crystal, theory, remark, "Eth (thermochemical, 0 K) [eV]"
gas-phase dissociative ionization e⁻ + AlH3(OMe2) → AlH2(OMe2) + H⁺ + 2 e⁻, PBE0-D3(BJ)//ωB97X-D3(BJ), not checked against measurements, 17.16